First-principles data

With DFT (r2SCAN), we obtain for alpha-Rh2As (110) a surface energy per unit area of 1.6 J m-2.

Calculations on Pt2Se3 (0001) in R-3m with r2SCAN+rVV10 yield a surface energy per unit area of 0.2 J m-2.

Calculations on NaSbTeSe in R3m with r2SCAN+rVV10 yield a volume of 28 Å^3/atom.

When SnS (herzenbergite, Pnma) is measured, the density is 5.22 g/cm³. Calculations on NaCl-type SnS with rev-vdW-DF2 yield a ρ of 5.09 g cm⁻³, an energy relative to competing phases of 40 meV atom⁻¹ and a total DOS at the Fermi energy of 0.01 per eV per atom.